First-principles data

We ran RPBE-D3//r2SCAN+rVV10 on SiH4 adsorbed on hydroxylated bixbyite Y2O3(111), with 3.1 bridging OH per nm² (coverage 0.52 per nm², intact) (remark: not checked against measurements) and found that its adsorption energy (negative if bound) is -0.49 eV.

We ran optB88-vdW//rev-vdW-DF2 on Al(CH3CH(CH2)CH3)2(N(CH3)2) adsorbed on Al/Sc-terminated Al3Sc(111) (remark: the same calculation in rev-vdW-DF2 missed its lab check) and found that its adsorption energy E_ads (negative = bound) is -2.12 eV and its energy of formation from Al(s), CH4(g), NH3(g) and H2(g) is 4.34 eV.